First-principles data

Crystal  Space group  System  Method  Lowest static frequency in the superlattice at 300 K by SCPH in a learned potential [cm⁻¹]  Static frequency of the softest mode that doubles the cell at 300 K by SCPH in a learned potential [cm⁻¹]  Anharmonicity σ, with zero-point motion, at 300 K by SCPH in a learned potential  Vibrational free energy at 300 K by SCPH in a learned potential [meV per atom]  Temperature from which it is stable by SCPH in a learned potential [K]  Anharmonicity σ, without zero-point motion, at 300 K by SCPH in a learned potential
ZrBaN2  P4/nmm  temperature: 300  PET-OMAD, anharmonic (SCPH), on a structure that the potential relaxed and DFT didn't  43  43  0.20  12.0  0.0  0.19